Task: estimate the HSE06 result for a thin film exposing the (11-20) face of AgInSe2 (silver indium selenide) (about 9 Å thick (on the ordered crystal's own axes), with Te for the outermost Se).
Answer: calculated VBM–CBM gap 1.45 eV

Q: What does HSE06 give for trigonal SnAl5La3O14 in No. 150?
A: The calculated VBM–CBM gap is 5.85 eV.

Q: What does LDA give for a two-dimensional (2D) nanosheet of monoclinic Sn2VTi2S10 in No. 12 (1 layer)?
A: The calculated VBM–CBM gap is 0.00 eV.

Task: estimate the HSE06+D3(BJ) result for HfNbSn2S8 in Pm.
Answer: calculated VBM–CBM gap 0.00 eV

Task: estimate the PBEsol+DMFT result for the tetragonal In4Rh5Mn (101) surface in No. 123 (6.2 Å film).
Answer: calculated VBM–CBM gap 0.00 eV

Q: What does r²SCAN+rVV10 give for a (100)-oriented surface of monoclinic IrSi (iridium monosilicide) in No. 14 (12.6 Å film)?
A: The calculated VBM–CBM gap is 0.00 eV.

Task: estimate the PBEsol0 result for orthorhombic Pb3Sn2STe4 in No. 44.
Answer: calculated VBM–CBM gap 1.28 eV

Task: estimate the r²SCAN+D3(BJ) result for a sheet of Ge2PtSe2Te2 in C2/m (1 layer).
Answer: calculated VBM–CBM gap 1.01 eV

Q: What does vdW-DF3-opt2 give for the (110) surface of Ca2NbN3 in C2/c (10.8 Å film)?
A: The calculated VBM–CBM gap is 1.00 eV.

Task: estimate the HISS result for the rhombohedral Ga3Co4Mg (11-20) surface in No. 166 (8.1 Å film).
Answer: calculated VBM–CBM gap 0.00 eV

Task: estimate the r2SCAN result for the monoclinic Zn4CdS2Te3 (010) surface in No. 8 (6.2 Å film).
Answer: calculated VBM–CBM gap 2.27 eV

Task: estimate the PBEsol result for Ag2AuVTe4 in P-42m.
Answer: calculated VBM–CBM gap 0.41 eV

Task: estimate the HSE06 result for a (100) film of Ta4Mo (about 11 Å thick ({210} on the underlying cubic axes), with Ni for the outermost Ta).
Answer: calculated VBM–CBM gap 0.00 eV

Task: estimate the r2SCAN result for cubic CuS (copper(II) sulfide) in No. 216.
Answer: calculated VBM–CBM gap 0.00 eV

Q: What does HSE06 give for the tetragonal SnBe2SiP4 (100) surface in No. 82 (5.2 Å film)?
A: The calculated VBM–CBM gap is 0.72 eV.

Task: estimate the HSE06 result for cubic InRh2Fe in No. 225.
Answer: calculated VBM–CBM gap 0.00 eV